Q: What does r2SCAN+rVV10 give for Al substituting for Hf at the 180° domain wall on (010) in ferroelectric orthorhombic (Pca2_1) Hf₀.₅Zr₀.₅O₂ (with the tetragonal pattern kept and the polar layers in register, cations ordered in planes that alternate along c, at +1% biaxial strain across the polar axis, charge -1, defect at (0, 0, 0) of the non-polar parent's cell, one defect per 53 Å² of wall, wall moving with oxygen staying in its cation tetrahedron) (remark: not checked against measurements; the wall slides freely from some places; uncorrected for its images' field, which can attract the wall)?
A: The maximum cumulative energy rise as the domain wall passes the defect, easier direction is 0.543 eV and the overall energy barrier for the domain wall to pass the defect, harder direction is 0.543 eV.

Task: estimate the r2SCAN+rVV10 result for a proton bound to O at the head-to-tail 90° domain wall on (011) in polar orthorhombic (Pca21) HfO2 (a twin that exchanges b and c, by the operation (a,c,b), charge +1, defect at (0.25, 0.75, 0.75) of the non-polar parent's cell, 3-fold O site, one defect per 74 Å² of wall, wall moving with oxygen staying in its cation tetrahedron) (remark: not checked against measurements; the periodic cell distorts the wall's potential step; the wall slides freely from some places; uncorrected for its images' field, which can attract the wall).
Answer: maximum cumulative energy rise as the domain wall passes the defect, easier direction 0.406 eV and overall energy barrier for the domain wall to pass the defect, harder direction 0.664 eV

Task: estimate the PBEsol on r2SCAN+rVV10 geometries result for a dopant–vacancy pair (Y on the Hf site, O vacancy) at the head-to-tail 90° (011) domain wall in the Pca21 phase of HfO₂ (a twin that exchanges b and c, by the operation (a,c,b), charge +1, defect at (0, 0, 0) and (0.25, -0.25, -0.25) of the non-polar parent's cell, 3-fold O site, one defect per 74 Å² of wall, wall moving with oxygen staying in its cation tetrahedron) (remark: not checked against measurements; the periodic cell distorts the wall's potential step; the wall slides freely from some places; only estimated from the clean wall's barrier; uncorrected for its images' field, which can attract the wall).
Answer: maximum cumulative energy rise as the domain wall passes the defect, easier direction 0.742 eV and overall energy barrier for the domain wall to pass the defect, harder direction 0.742 eV

Task: estimate the HSE06 on r2SCAN+rVV10 geometries result for an Al_Hf + V_O complex at the (010)-plane 180° domain wall in Pca2₁ orthorhombic HfO₂ (Pbca-type DW (tetragonal-mode reversal, no polar-layer shift), charge state +1, complex at (0, 0, 0) and (0.25, -0.25, -0.25) of the nonpolar parent, 3-coordinate O site, 53 Å² of DW per complex, DW migration with O crossing the cation plane) (remark: not checked against measurements; a well on the path isn't counted; uncorrected for its images' field, which can attract the wall).
Answer: maximum cumulative energy rise as the domain wall passes the defect, easier direction 1.149 eV and overall energy barrier for the domain wall to pass the defect, harder direction 1.877 eV

Q: What does r2SCAN on r2SCAN+rVV10 geometries give for wurtzite AlN with a pair of Sc atoms on Al sites at the 180° domain wall on (10-10) (IDB* zigzag boundary, defect charge q = 0, at (0.333, 0.667, 0) and (-0.333, 0.333, -0.5) in units of the non-polar parent's lattice vectors, sheet density of one defect per 93 Å², wall translated with a flat profile) (remark: not checked against measurements)?
A: The maximum cumulative energy rise as the domain wall passes the defect, easier direction is 3.254 eV, the overall energy barrier for the domain wall to pass the defect, harder direction is 3.292 eV and the pristine-wall migration barrier for the same area of wall is 3.110 eV.

Task: estimate the r2SCAN on r2SCAN+rVV10 geometries result for the Mg_Al–Hf_Al defect pair at the (11-20) 180° domain wall in wurtzite AlN (armchair polarity inversion boundary, defect pair with q = 0 at (0.333, 0.667, 0) and (-0.333, 0.333, -0.5) in nonpolar parent coordinates, areal pair density 1/(107 Å²), migrating boundary held planar) (remark: not checked against measurements).
Answer: maximum cumulative energy rise as the domain wall passes the defect, easier direction 2.083 eV, overall energy barrier for the domain wall to pass the defect, harder direction 2.125 eV and pristine-wall migration barrier for the same area of wall 2.048 eV